First-principles data

ordered Ca$_{2}$CdAs$_{0.5}$P$_{0.5}$Sb [Cm] by PET-OMAD-S (machine-learned potential) -> incompressibility 43 GPa
La$_{3}$Pd [Cmcm], neutral V$_{\mathrm{La}}$ defect (15-fold site), 24-atom cell, Pd-rich by r2SCAN -> defect formation enthalpy ΔH$_{f}$ 1.47 eV
ordered Sn$_{0.5}$Ge$_{0.5}$Se$_{0.25}$Te$_{0.75}$ [R3m], Li$_{\mathrm{Ge}}$ defect (next to 3 Se and 3 Te), 1 in 8 by mBEEF (remark: doubtful: it includes the strain energy of another functional's geometry) -> energy of substitution -1.87 eV
Cu2ZrF8 [I422], (101) surface, 14.1 Å film by HSE06 -> total magnetic moment per atom 0.18 μB/atom
rock-salt potassium hydride, Rb at the K position, 1 out of 16 by r2SCAN -> lattice parameter along the a axis 5.677 Å, average bond length at the dopant site (6 nearest neighbors) 2.907 Å, relative change in volume per atom 1.266 %
RbAuSeS$_{2}$ [C2/c], (100) slab, 12.1 Å film by r2SCAN (remark: doubtful: the cells may differ in a second way, such as a distortion that only some of them made, so their differences needn't come from the stated change) -> electron affinity (EA) 3.25 eV
WPt$_{3}$Ni [C2/c], (110) slab, 8.4 Å film by r2SCAN -> DOS near E$_{F}$ (about ±0.2 eV) 0.932 states/eV per atom
ordered Hg$_{0.25}$Zn$_{0.75}$S$_{0.25}$Te$_{0.75}$ [P3m1], neutral Hg$_{\mathrm{Zn}}$ defect (next to 3 S and 1 Te), 32-atom cell by PBE0 -> theoretical largest gap near E$_{F}$ 0.950 eV, theoretical energy gap between occupied and unoccupied states 0.950 eV
Ti$_{4}$InGeN$_{2}$ [P-6m2] by r2SCAN -> DOS near E$_{F}$ (about ±0.2 eV) 0.522 states/eV per atom
rubidium rhodizonate [C2/m] by r2SCAN -> theoretical largest gap near E$_{F}$ 2.746 eV, theoretical energy gap between occupied and unoccupied states 1.084 eV
CdBiO3 [R3] by SevenNet-l3i5 (machine-learned potential) -> C44 25.89 GPa, polycrystalline Poisson's ratio ν (Hill average) 0.354, polycrystalline P-wave velocity 4.080 km/s, polycrystalline shear wave velocity 1.938 km/s, elastic Debye temperature θ$_{D}$ 262.3 K
Nb2Rh9Zn [P4/mmm], neutral Zn-on-Nb antisite, 48-atom cell by r2SCAN -> DOS near E$_{F}$ (about ±0.4 eV) 0.829 states/eV per atom
AlB2-type plutonium diboride by r2SCAN (remark: not the ground state) -> DOS near E$_{F}$ (about ±0.4 eV) 0.878 states/eV per atom, DOS spin polarization near E$_{F}$ 56.15 %, largest local magnetic moment (spin contribution) 4.191 Bohr magnetons
Zn$_{2}$InMg [P-1] by HISS -> theoretical band gap E$_{g}$ 0.00 eV
AgGa$_{6}$ [P4/mmm], neutral V$_{\mathrm{Ga}}$ defect (8-fold site), 28-atom cell by LDA -> DOS near E$_{F}$ (about ±0.4 eV) 0.388 states/eV per atom
RuCu$_{2}$O$_{5}$ [C2/m], neutral Ru$_{\mathrm{Cu}}$ defect (4-fold site), 32-atom cell by HSE06 -> DOS near E$_{F}$ (about ±0.4 eV) 0.307 states/eV per atom